At the r2SCAN level, interstitial O near the interface of amorphous ZrO2 on amorphous SiO2 (0.4 Å into the amorphous ZrO2 from interface 1, bonded to 1 O + 1 Zr at charge +2, bonded to 1 Si + 1 Zr at charge -2) (remark: one site in one model; shallow levels aren't counted; includes a wider rearrangement of the stack) shows a stable charge state q at EF = EV (amorphous ZrO2) of 1 e and a charge state of lowest formation energy at the conduction band minimum of amorphous ZrO2 of -2 e.
At the r2SCAN ΔSCF on r2SCAN+rVV10 geometries level, an S atom (in SH; bonded to H, and to 2 La of the surface; accepting an H bond from O) of the adsorbed product of the step OH* + H2S → SH* + H2O on hydroxylated hexagonal La2O3(0001) with a surface OH concentration of 10.0 × 10¹⁴ cm⁻² (coverage 0.83 × 10¹⁴ cm⁻²) (remark: its lab check passed, but had no case like this; one of several forms of this termination; the surface is metastable, as it has a lower form; the product may have lower forms; a little less sure, as it converged slowly) shows an EB(S 2p3/2) (adsorbate-free surface E_vac = 0, calibrated to one experimental line) of 165.32 eV.
At the rev-vdW-DF2 level, the reaction (Cp)* → CHCHCHCHCH* on Al-terminated Ni2Al3(10-11) shows a length of the breaking C-C bond at the TS of 2.15 Å, a transition-state imaginary-mode wavenumber with immobile slab atoms, sign dropped of 406 cm-1, a Bader charge on the adsorbate in the transition state (net) of -2.40 e and a ΔZPE‡ (forward) of -0.09 eV.
At the RPBE//r2SCAN+rVV10 level, the reaction H2S(g) → S(surface) + H2(g) on ruthenium (10-10) surface, bare before adsorption, with 4.4 × 10¹⁴ S atoms/cm² adsorbed (in-plane supercell area: 0.92 nm2) (remark: r2SCAN+rVV10 missed its lab check; r2SCAN+rVV10's magnetism here may be an artefact) shows an average reaction energy from zero to this coverage of -2.22 eV.
According to LAK on r2SCAN geometries, an O atom (bonded to 1 Ga and 3 Zn at 1.87 to 2.27 Å) in amorphous Ga-Zn oxide (Ga:Zn = 1:5) (defect-free, quenched sample 5) (remark: such values missed their lab check; a learned potential made the glass) has a ¹⁷O quadrupolar coupling constant C_Q of -3.10 MHz.
According to r2SCAN, Si on Ga's site with added H near the interface of Si3N4 on the polar faces of Al0.25Ga0.75N (in Al0.25Ga0.75N, 3.2 Å from the metal-polar Al0.25Ga0.75N(0001)/Si3N4 interface (no. 1)) (remark: one site in one model; not checked against measurements) has an energy gain on capture of a neutral H atom from vacuum (Fermi level at the Al0.25Ga0.75N conduction-band minimum, positive if exothermic) of 1.51 eV.
According to ωB97X-D3(BJ), the post-reaction complex of the ligand exchange TiF4 + SnCl4 → TiClF3 + SnCl3F in the gas phase (singlet spin state) has a separation of the tin and fluorine atoms between which the reaction forms a bond of 1.98 Å and a Mayer bond order for the tin–fluorine bond established in the course of the reaction of 0.55.
According to HISS, nitrogen vacancy near the interface of silicon (001) with Si2N2O (interface 1, depth 0.4 Å into a-Si2N2O, 3 silicon neighbors) (remark: one site in one model; one charge is only metastable; the same calculation in HSE06 missed its lab check) has a thermodynamic transition level ε(+1/0) relative to the Si valence band maximum of 1.72 eV and a thermodynamic transition level ε(+1/-1) relative to the Si valence band maximum of 1.52 eV.
At the r2SCAN on HSE06 geometries level, N on O's site next to Ti on Mg's site in MgO (Fm-3m) (charge -1, spin 1, about C2 symmetry, nucleus: Mg with 1 N at 2.07 Å and 5 O at 2.13 to 2.15 Å, 2.93 Å from the atom with the most spin, mean of 2 alike) shows a ²⁵Mg nuclear quadrupole coupling constant of -8.81 MHz and a spin density integrated over the atom's Voronoi cell of 0.007 electrons.
At the r2SCAN level, AlP (F-43m) with 6.25% of the P atoms replaced by C (1.5×10²¹ cm⁻³) (regularly spaced neutral dopants, constrained to the pristine r2SCAN cell, no SO coupling) (remark: the same calculation in HSE06 missed its lab check) shows a calculated doping-induced band gap change between the host-like band edges of -0.025 eV.
At the rev-vdW-DF2 level, the band of the rock of CH3 bonded to Si (mixed with the antisymmetric Si-C stretch of CH3 bonded to Si; the 2nd highest in wavenumber of 3 such; one mode per cell) at the reacting site after the step SiMe3Cl → SiMe3* + Cl* on bare Si(100), with buckled dimers (p(2×2)) (1.2 nm² cell) (remark: not checked against measurements; the product may have lower forms) shows an out-of-plane IR intensity per cell of 0.8 km/mol.
According to RPBE on r2SCAN geometries, vacancy-mediated migration of Mo in IrSi (iridium silicide) (Pnma) (Ir-site species + V_Ir pair, cell setting with b < a < c) (remark: not checked against measurements; an upper bound; activation energies built on it missed their lab check) has a migration energy along [010] of 2.57 eV, an upper limit of the migration energy within the (100) plane of 2.83 eV, an upper bound on the barrier to 3D long-range migration, Em of 3.02 eV and a highest transition-state energy among the impurity hops, referenced to the ground-state impurity–vacancy complex of 2.57 eV.
At the optB88-vdW//rev-vdW-DF2 level, WOF4 adsorbed on the I-precovered (5.6 nm⁻²), Si-terminated (112) surface of tetragonal WSi2 (periodic surface cell of 1.24 square nanometres) (remark: the same calculation in rev-vdW-DF2 missed its lab check on clean surfaces; the surface itself rearranges; the layer has a lower arrangement that the search missed; may include a further rebuilding of the surface) shows an E_ads (negative if bound) of -0.56 eV.
According to RPBE on r2SCAN geometries, vacancy-mediated migration of Ir in NbSi2 (niobium silicide) (P6222) (replacing silicon, with a silicon-site vacancy as its partner) (remark: not checked against measurements; activation energies built on it missed their lab check) has a migration energy along [001] of 1.03 eV, an upper bound on the barrier to 3D long-range migration, Em of 1.25 eV and a highest transition-state energy among the impurity hops, referenced to the ground-state impurity–vacancy complex of 1.03 eV.
According to r2SCAN+rVV10 on rev-vdW-DF2 geometries, an ordered monolayer of the amine C10H6F17N (R-NH2 → RNH2*, R = 1H,1H,2H,2H-perfluorodecyl) on clean Re(0001) single-crystal surface (1-molecule cell, 3.81 molecules/nm²) (remark: this kind of calculation missed its lab check; such changes were mostly too negative) has a coating-induced work function change of -1.56 eV.
According to rev-vdW-DF2, the reaction Al(N(CH3)2)2Cl* → Al(N(CH3)2)Cl* + N(CH3)2* on Al-terminated D023-ZrAl3(110) (remark: this method missed its lab check) has an intrinsic activation energy of the surface step, from the adsorbed reactant of 0.68 eV and an apparent activation energy relative to the gas-phase reactant of -2.33 eV.